First-principles data

crystal  system  theory  ¹⁷O A-tensor eigenvalue of smallest magnitude [MHz]  ¹⁷O A-tensor eigenvalue of intermediate magnitude [MHz]  ¹⁷O A-tensor eigenvalue of largest magnitude [MHz]  A_iso^core(¹⁷O) [MHz]
monoclinic ZrO2  Si_Zr-Nb_Zr pair, charge -1, spin 1, about C1 symmetry, nucleus: O with 3 Zr at 2.14 to 2.22 Å and 1 Nb at 2.21 Å, 2.21 Å from the atom with the most spin  HSE06  1.95  -3.83  4.61  0.82